GGA-PBE gives Mg4Hf2SnSiN8 [P1] a CBM effective mass of 0.37 m0.
GGA-PBE predicts that ScAlO3 [Cm] has a CBM effective mass of 0.82 m0.
LDA gives Hf4TiSnSi2O16 [P-4m2] a CBM effective mass of 0.72 m0.
r2SCAN+rVV10 gives MoSnS4 [P-6m2] (remark: doubtful: the gap is so narrow that the bands may be inverted) a CBM effective mass of 0.56 m0.